First-principles data

Compound, Symmetry, Method, "k (film, λ = 633 nm)", n_film(633 nm)
bismuth titanate (Bi4Ti3O12), Aea2, "r²SCAN with the gap of HSE06, with independent particles", 0.00, 2.43
r-BS, R-3m, "r²SCAN+rVV10 with the gap of HSE06, with independent particles", 0.00, 2.47